With PBEsol on r2SCAN geometries, we obtain for the model's 44 Mo atoms bonded to 14 Mo in the electrode in a stack of monoclinic HfO2(010) between Mo(110) electrodes (remark: atoms' shifts narrowly missed their lab check; one small model of the interface) an initial-state ⟨ΔE<sub>B</sub>⟩ of Mo 3d referenced to the mean line inside the electrode of -0.02 eV, a lowest Mo 3d binding energy shift without final-state screening, with zero at the mean line in the electrode interior of -0.09 eV and a highest Mo 3d binding energy shift without final-state screening, with zero at the mean line in the electrode interior of 0.03 eV.